{"formula": "a free-standing (111) film of 3 cation layers cut from polar orthorhombic (Pca21) Hf0.5Zr0.5O2", "case": "polar axis c, Hf and Zr in alternate planes, with 4 H2O taken up on each face per 45 Å² cell", "xc": "r2SCAN on r2SCAN+rVV10 geometries", "remark": "the same calculation in r2SCAN+rVV10 missed its lab check; includes the effect of the field from its faces' net charge", "average adsorption energy E_ads per H2O molecule, referenced to the clean slab (negative if favourable) [eV]": -1.155}
{"formula": "Pt", "sg": "Fm-3m", "case": "Au on Pt's site", "xc": "DFT-PBEsol", "remark": "this method missed its lab check", "change in defect formation energy at -1.5% volumetric strain under hydrostatic deformation [meV]": 48, "change in defect formation energy at +1.5% volumetric strain under hydrostatic deformation [meV]": -48, "ΔEf at -2% biaxial strain in the (111) plane [meV]": 53, "ΔEf at +2% biaxial strain in the (111) plane [meV]": -45, "change in defect formation energy at -1% strain under uniaxial stress along [100] [meV]": 5, "change in defect formation energy at +1% strain under uniaxial stress along [100] [meV]": -6}
{"formula": "SiO2/Si3N4 interface", "case": "N atom (bonded to 2 Si at 1.62 Å with an angle of 128°; 3.5 Å from the defect's centre; 3.7 Å into the amorphous Si3N4 from the interface) at an N vacancy (charge -1; 5.8 Å into the amorphous Si3N4 from the interface) in a stack", "xc": "HSE06 ΔSCF", "remark": "atoms' shifts narrowly missed their lab check; one small model of the interface", "XPS binding-energy shift of N 1s from the same atom's defect-free value [eV]": -2.76}
{"formula": "AlN(0001), with OH on three in four of the top Al atoms and H2O on the rest", "case": "Cl atom (in Cl3Hf; bonded to Hf; accepting an H bond from O; one of 3 alike) of reacted HfCl4 (split into Cl3Hf (on O) and Cl (with no bond to the surface)), coverage 1.00 per nm²", "xc": "HSE06 ΔSCF on r2SCAN+rVV10 geometries", "remark": "not checked against measurements; the slab has an unscreened polarization field; the surface is metastable, as it has a lower form; other products may be lower", "Cl 2p3/2 binding energy shift relative to Cl bonded to Hf in gas-phase HfCl4 [eV]": -2.99}
{"formula": "amorphous multicomponent oxide with In, Ga and Zn cations in a mole ratio of 3:1:1", "case": "O atom (bonded to 1 In, 1 Ga and 2 Zn; 2.74 Å from the defect) at interstitial H (charge -1; as H on metal; nearest metals In at 1.9 Å, In at 1.9 Å, Ga at 2.7 Å, Zn at 3.0 Å and Zn at 3.0 Å)", "xc": "DFT (r2SCAN)", "remark": "not checked against measurements; a learned potential made the glass; usually not the lowest form at this charge; includes a lasting rearrangement of the glass; without the cell's charged background, about 0.2 eV higher per unit of positive charge; with the core hole its sign may differ", "initial-state contribution to the O 1s binding energy shift from the average over O atoms in the defect-free film [eV]": -0.10, "O 1s binding energy shift in the initial-state approximation, relative to the same atom without the defect [eV]": -0.03}
{"formula": "adlayer of iPr-amd on Ni/Si-terminated NiSi(111)", "case": "1.54 nm² cell, iPr-amd: N,N'-diisopropylacetamidinate", "xc": "rev-vdW-DF2", "work function of the adsorbate-covered surface at 0.6 per nm² [eV]": 4.18, "q_Bader per adsorbate (average, 0.6 nm⁻²) [e]": -1.96, "work function of the adsorbate-covered surface at 1.3 per nm² [eV]": 3.34, "q_Bader per adsorbate (average, 1.3 nm⁻²) [e]": -0.71, "work function of the adsorbate-covered surface at 1.9 per nm² [eV]": 2.92, "q_Bader per adsorbate (average, 1.9 nm⁻²) [e]": -0.75}
{"formula": "reaction of H3PO4 with In(OH)2(H2O)–NHIn(OH)2(H2O) (model compound for InN) that cleaves the In–N linkage in aqueous solution", "case": "3 further explicit waters, etchant at 1 mol/L, an alternative to the lowest path found, a path on which the metal first binds the new group", "xc": "r2SCAN-D4/SMD//B3LYP-D4", "remark": "this method missed its lab check; the metal has fewer neighbors than in many solids, so may react far more easily than its film; the metal may hold too few waters; ωB97M-V's barriers on metals are below measured ones; forms with a further bridge, which can be much lower, were left out", "Gibbs free energy barrier at 25 °C (largest rise from the reactants or any preceding minimum) [kJ/mol]": 82.4}
{"formula": "the product complex of the gas-phase ligand exchange MoOCl3 + AlI3 → MoOCl2I + AlClI2", "case": "doublet", "xc": "PW6B95-D3(BJ)//ωB97X-D3(BJ)", "remark": "not checked against measurements", "enthalpy relative to the separated reactants at 298 K [kJ/mol]": -138.6}
{"formula": "gaseous Os(OH)", "case": "name: hydroxoosmium", "xc": "ωB97X-D3(BJ)", "R_Os–O [Å]": 1.841}
{"formula": "IrSi", "sg": "Pnma, no. 62", "case": "(201)-oriented surface, outer planes as cut: Ir/Si/Si/Ir at depths of 0.0/0.4/0.7/1.1 Å, axes: 5.6 × 3.3 × 6.3 Å", "xc": "rev-vdW-DF2", "remark": "not checked against measurements", "specific surface energy [J/m^2]": 2.54}
{"formula": "a 3-atom Pt cluster on bare β-Si3N4(0001)", "case": "lowest form found, unreacted with the surface", "xc": "DFT-PBEsol", "remark": "the same calculation in r2SCAN+rVV10 missed its lab check; a much lower form may have been missed; the surface is metastable, as it has a lower form", "energy gain per atom on clustering of isolated adatoms (positive if clustering is favourable) [eV]": 0.05, "energy cost of splitting off one atom as an isolated adatom [eV]": -0.02, "formation energy per metal atom (reference: bulk metal) [eV]": 0.27}
{"formula": "Ge-doped m-ZrO2 (space group P21/c), 6.25 cat.% Ge, with uncompensated O vacancies at 3.12% of O sites", "case": "stress-free, one quasi-random Zr30Ge2O62 cell", "xc": "hybrid DFT (HSE06)", "remark": "not checked against measurements", "theoretical E_gap (counting any defect levels) [eV]": 3.27}
{"formula": "surface reaction RuCl2(CO)3* + Al* ⟶ RuCl(CO)3* + AlCl* on the Ru(0001) slab", "xc": "optB88-vdW//rev-vdW-DF2", "remark": "the same calculation in rev-vdW-DF2 missed its lab check", "E_act vs. separately adsorbed reactants [eV]": 0.27}
{"formula": "OH-terminated bixbyite Y2O3(111) with a bridging OH density of 3.1 nm⁻²", "case": "Cl atom (in Cl3Hf; bonded to Hf; accepting an H bond from O) of the adsorbed product of the step O-H* + HfCl4 → O-HfCl3* + HCl, coverage 0.52 per nm²", "xc": "HSE06 ΔSCF on r2SCAN+rVV10 geometries", "remark": "not checked against measurements; the product may have lower forms", "Cl 2p3/2 binding energy shift relative to Cl bonded to Hf in gas-phase HfCl4 [eV]": -3.13}
{"formula": "chlorine replacing silicon at a (112)[1-10] symmetrical tilt boundary in C11b MoSi2", "case": "2.44 solute atoms per nm²", "xc": "r2SCAN + Landauer transport", "remark": "this method missed its lab check on pure metals' clean boundaries; may not be converged; sensitive to the cell, as the crystal has few channels", "ΔγGB (specific resistance change from the clean GB) [fΩ m²]": 0.4, "resistance–area product (RA) [fΩ m²]": 15.2, "mean electron reflection probability [%]": 66.4, "Landauer G/A [×10¹⁵ S/m²]": 0.04364}
{"formula": "CH2NH adsorbed on Si-terminated t-WSi2(112)", "xc": "RPBE//rev-vdW-DF2", "remark": "the same calculation in rev-vdW-DF2 missed its lab check on binding energies", "harmonic Gibbs free energy of adsorption at 10 Pa and 200 °C [eV]": 0.13, "harmonic Gibbs free energy of adsorption at 10 Pa and 300 °C [eV]": 0.40, "harmonic Gibbs free energy of adsorption at 10 Pa and 400 °C [eV]": 0.66}
{"formula": "single interstitial Rh atom in a-W4N", "case": "relaxed from the largest voids, mean over sites", "xc": "RPBE on r2SCAN geometries", "remark": "the same calculation in r2SCAN missed its lab check; a learned potential made the glass; single hops understate the barrier to diffusion", "smallest single-jump activation barrier [eV]": 1.82, "dissolution energy at the saddle point of the lowest-barrier hop, relative to bulk Rh [eV]": 2.21}
{"formula": "bare amorphous InGaZnO4", "case": "surface O atom (bonded to H and 2 Ga; 0.4 Å below the adsorbate-free surface's top heavy atom) beside reacted H2S (split into SH (on Zn) and H (on O)), coverage 0.86 per nm²", "xc": "r2SCAN+rVV10", "remark": "one small patch, and a learned potential made the glass; other products may be lower", "bonded O–H distance [Å]": 0.96, "minimum bond distance r_min(O–Ga) [Å]": 1.94, "longest O-Ga bond distance [Å]": 1.96}
{"formula": "the reactant complex of the gas-phase oxidative addition Rh(acac) + H2O → RhH(acac)(OH)", "case": "triplet; acac: acetylacetonate", "xc": "PW6B95-D3(BJ)//ωB97X-D3(BJ)", "remark": "not checked against measurements; a ground state's spin is unsure", "enthalpy relative to the separated reactants at 298 K [kJ/mol]": -59.5}
{"formula": "Ge(100)-(2×1), with one H on each dimer atom", "case": "band of the Ge-H stretch of GeH bonded to three Ge (4 modes per cell) at the reacting site before the step Ge-H* + Hf(NMe2)4 → Ge-Hf(NMe2)3* + HNMe2, 1.3 nm² cell", "xc": "DFT-PBEsol", "remark": "not checked against measurements", "IIR per cell (E ⊥ surface) [km/mol]": 86}
{"formula": "Si(100)-(2×1), with one H on each dimer atom", "case": "etch step (*Ge)2(*SiH)SiF + HF(g) + H2O(g) → (*Ge)2SiF2 + *SiH2 + H2O(g) (HF breaking the Si-Si dimer bond, with H2O as the proton's relay; Ge in place of two of the site's Si neighbours), 1.18 nm² cell", "xc": "r2SCAN+rVV10", "remark": "this method missed its lab check on barriers", "activation barrier relative to the adsorbed state [eV]": 1.02, "apparent activation barrier relative to the separated reactants [eV]": 0.19, "reverse barrier from the adsorbed products [eV]": 2.02}
{"formula": "adsorbed Cl atom on B-precovered Mo(321), B precoverage 23.4 × 10¹⁴ cm⁻²", "case": "1.11 nm² cell", "xc": "r2SCAN+rVV10//rev-vdW-DF2", "remark": "the same calculation in rev-vdW-DF2 missed its lab check on clean surfaces; the surface itself rearranges; the layer rearranges into a lower form than its reference", "adsorption energy ΔE_ads (exothermic negative) [eV]": -3.01, "change in adsorbate binding energy from the clean surface (positive = weakened, negative = strengthened) [eV]": 1.88}
{"formula": "gas-phase dissociative ionization e⁻ + InH3(NHMe2) → InH3⁺ (as loosely held pieces) + HNMe2 + 2 e⁻", "xc": "r2SCAN-D4//ωB97X-D3(BJ)", "remark": "not checked against measurements", "thermodynamic threshold energy at 0 K [eV]": 10.42}
{"formula": "gas-phase dissociation CH2=C=CH2⁺ → CH2C≡CH + H⁺", "case": "parent molecule: allene", "xc": "ωB97M-V//ωB97X-D3(BJ)", "remark": "not checked against measurements", "dissociation energy at 0 K [eV]": 7.89}
{"formula": "gaseous Al(iPr)2", "case": "name: diisopropylaluminium", "xc": "binary-encounter-Bethe (BEB) theory on Hartree-Fock orbitals with an ωB97M-V threshold", "remark": "not checked against measurements", "σ_max (total electron-impact ionization) [Å²]": 20.1, "E(σ_max) for electron-impact ionization [eV]": 68}
{"formula": "a shorted capacitor of wurtzite ZnO (0001) between O-ended RuO2(101) electrodes", "case": "8 cation planes thick, rutile RuO2 strained to fit the film, abrupt single-domain model", "xc": "LDA on r2SCAN+rVV10 geometries", "remark": "not checked against measurements; carriers spilled into the film in r2SCAN+rVV10, so barriers and fields reflect a pinned band edge, not the interface", "normal component of the electric field within the film (negative if directed against the polarisation) [MV/cm]": -6.0}
{"formula": "dissociation of adsorbed Ni(PF3) into adsorbed Ni and adsorbed PF3 on the mixed Al/Ni-terminated NiAl(110) surface", "xc": "optB88-vdW//rev-vdW-DF2", "remark": "this method puts whole depositions too far uphill", "surface reaction energy ΔE, each adsorbate in its own cell [eV]": 0.40}
{"formula": "Rh", "sg": "Fm-3m, no. 225", "case": "free-standing 0.67 nm thick (110) film, 5 atomic layers, with 9.8 Cl atoms/nm² adsorbed in an ordered layer on the top face, 300 K, current along [001]", "xc": "DFT (r2SCAN)", "remark": "not checked against measurements; magnetic here, unlike the bulk, perhaps spuriously; functionals differ widely on its moments; the adsorbed atoms are so close that they probably repel and overlap", "ballistic Landauer conductance per unit width at μ − EF = -0.2 eV [G₀/nm]": 11.3, "ballistic Landauer conductance per unit width at μ − EF = -0.1 eV [G₀/nm]": 11.5, "ballistic Landauer conductance per unit width at μ − EF = +0.1 eV [G₀/nm]": 11.9, "ballistic Landauer conductance per unit width at μ − EF = +0.2 eV [G₀/nm]": 11.6}
{"formula": "bare W(110)", "case": "reaction Hf(NMe2)4 → Hf(NMe2)3* + NMe2* (Hf(NMe2)4 = tetrakis(dimethylamido)hafnium) at a full inhibitor layer of p-toluidine (bound by toluidine → C7H8N* + ½ H2; 2.0 per nm²), 1.48 nm² cell", "xc": "optB88-vdW//r2SCAN+rVV10", "remark": "not checked against measurements; other bonds change too; the inhibitors move aside, over an unknown barrier", "energy of the adsorbed products relative to the separated reactants [eV]": -0.59}
{"formula": "amorphous SiO2 surface bearing 4.1 OH groups per nm²", "case": "MoF6 adsorbed on a full inhibitor layer of (dimethylamino)trimethylsilane (bound by SiMe3(NMe2) + H* → SiC3H9* + C2H7N; 2.8 per nm²), 1.45 nm² cell", "xc": "r2SCAN+rVV10", "remark": "one patch of a glass that a learned potential made; the slab has a lower form", "closest approach of the molecule's F to any inhibitor H atom [Å]": 2.56, "z(Mo, precursor) − z(top heavy atom, undisturbed layer) [Å]": 1.1, "net Bader charge of the adsorbed molecule [e]": -0.06}
{"formula": "La2H5", "sg": "I41/amd", "case": "r2SCAN structure", "xc": "r2SCAN + Boltzmann transport with a constant mean free path", "remark": "this method missed its lab check; the mean Hall coefficient's sign depends on the scattering that is assumed; the bands' parts of the mean Hall coefficient nearly cancel, so unequal scattering could change even its sign", "weak-field ordinary Hall coefficient at 295 K with the magnetic field along the a axis [×10⁻¹⁰ m³/C]": -5.80, "ordinary weak-field Hall coefficient at 295 K with the field along the c axis (negative for electron-like carriers) [×10⁻¹⁰ m³/C]": 8.66, "direction-averaged ordinary low-field Hall coefficient RH at 295 K (negative for electrons) [×10⁻¹⁰ m³/C]": -0.978}
{"formula": "interstitial H in amorphous In-Ga-Zn oxide (In:Ga:Zn = 2:2:1)", "case": "168-atom sample no. 5", "xc": "DD-PBE0", "remark": "a learned potential made the glass; the activation energy is too high, to judge by measurements", "long-range Em from the lowest-energy site in the +1 charge state [eV]": 1.45}